crystal, space group, case, theory, lattice constant a [Å], cell parameter along the c axis [Å], mass density [g cm⁻³], average nearest-neighbor distance ⟨dNN⟩ [Å], shortest Ni nearest-neighbour distance [Å], distance from nickel to the furthest atom in its first coordination sphere [Å]
Ir2NiCuAl2, P4mm, -2.4% uniaxial strain along [110], DFT-r2SCAN, 2.936, 17.51, 12.34, 2.487, 2.420, 2.936